First-principles data

Ti2LaSrO6 (Pc, #7) | HSE06 hybrid DFT | calculated minimum direct band gap 1.25 eV
CdY2PbO6 (R3, #146) | HSE06 hybrid DFT | calculated minimum direct band gap 2.82 eV | calculated band-gap energy (incl. SOC) 2.81 eV | calculated lowest direct energy gap with spin–orbit effects 2.81 eV